Calculated properties

## reaction Ru(C6H6)(chd)* → Ru(cyclo[CH2CHCHCHCHCH])(C6H6)* + H* on Ru(0001), chd: 1,3-cyclohexadiene
harmonic transition-state theory on RPBE//rev-vdW-DF2 results
log10 of the reverse rate coefficient in s⁻¹ per surface site at 300 °C, for unit coverages of the reacting species: -4.0
log10 γ at 300 °C, γ = reaction probability per gas-surface collision: -14.0

## a-InGaZnO₄ at a low density of 5.24 g/cm³, O atom (bonded to 2 In and 2 Zn at 1.90 to 2.34 Å), quenched sample no. 8, free of defects
HSE06 on r2SCAN geometries results
remark: such values missed their lab check; a learned potential made the glass
nuclear quadrupole coupling constant C_Q of ¹⁷O: -3.32 MHz